Crystal & Symmetry & System & Theory & Remark & E_f [eV/atom] & measured \\
\hline
Ni3PdGe2 & P4mm, tetragonal & - & PET-OMat-S (machine-learned potential) & - & -0.34 & - \\
AlAs & P42/mnm & - & DFT-LDA & - & -0.42 & AlAs (F-43m): formation enthalpy -120 kJ/mol, or -0.6 eV/atom \\
KRbBr2F2 & Cmme & 2 + 2 superlattice & TM & doubtful: it includes the strain energy of another functional's geometry & -1.94 & - \\
Au3Cu3Pt2 & P2/m, monoclinic & m/n superlattice, m = 1, n = 1 & OFR2 & doubtful: it includes the strain energy of another functional's geometry & -0.07 & - \\
Sn4GaAlY4 & Pmmn, orthorhombic & m/n superlattice, m = 2, n = 2 & PET-OMat-S (machine-learned potential) & - & -0.58 & - \\
Ni3Mo & P63/mmc, hexagonal & - & r2SCAN+rVV10 & doubtful: it includes the strain energy of another functional's geometry & 0.01 & - \\
InAgSeTe & R3m, rhombohedral & - & DFT-LDA & doubtful: it includes the strain energy of another functional's geometry & -0.16 & - \\
FeN2 & Pnnm & - & DFT-LDA & - & -0.32 & - \\
La2MgCN & Cmme, orthorhombic & m/n superlattice, m = 2, n = 2 & PET-OMAD-S (machine-learned potential) & - & -0.42 & - \\
Ni2IrCoHf2Si6 & R3m, rhombohedral & m/n superlattice, m = 1, n = 1 & DFT (PBEsol) & - & -0.61 & - \\
RhCoNb6 & Pm-3, cubic & m/n superlattice, m = 1, n = 1 & SevenNet-0 (machine-learned potential) & - & -0.13 & - \\
MnPd4Cu3 & P4/mmm & - & mBEEF & doubtful: it includes the strain energy of another functional's geometry & -0.27 & - \\
SrGeN & P4/nmm, tetragonal & - & DFT-LDA & - & -0.79 & - \\
Pt5IrWMo & Cm, monoclinic & m/n superlattice, m = 2, n = 2 & DFT (r2SCAN) & - & -0.23 & - \\
Zn2STe & I-42d, tetragonal & - & PET-MAD-S 1.6 (machine-learned potential) & - & -0.77 & - \\
TiCoSi & Pnma & - & DFT (r2SCAN) & - & -0.77 & - \\
In4SbAs2P & Cm, monoclinic & m/n superlattice, m = 1, n = 1 & PET-OMat-S (machine-learned potential) & - & -0.17 & - \\
VTiB2 & P21/m, monoclinic & m/n superlattice, m = 4, n = 4 & DFT-LDA & doubtful: it includes the strain energy of another functional's geometry & -0.90 & - \\
In4RhPt & P4/mmm, tetragonal & m/n superlattice, m = 1, n = 1 & DFT-LDA & doubtful: it includes the strain energy of another functional's geometry & -0.40 & - \\
GaAl2InAsPSb2 & P1, triclinic & m/n superlattice, m = 2, n = 2 & DFT (r2SCAN) & - & -0.37 & - \\
AuPtAg4 & P-3m1, trigonal & m/n superlattice, m = 4, n = 4 & PET-MAD-S 1.6 (machine-learned potential) & - & -0.03 & - \\
Ni3Cu3MoTa & P3m1, trigonal & m/n superlattice, m = 2, n = 2 & MACE-MPA-0 (machine-learned potential) & - & 0.04 & - \\
AlMgGa2Zn4 & C2/m, monoclinic & m/n superlattice, m = 1, n = 1 & hybrid DFT (HSE06) & - & 0.01 & - \\
CoBa2Ge & R3m, rhombohedral & - & vdW-DF2 & doubtful: it includes the strain energy of another functional's geometry & -0.21 & - \\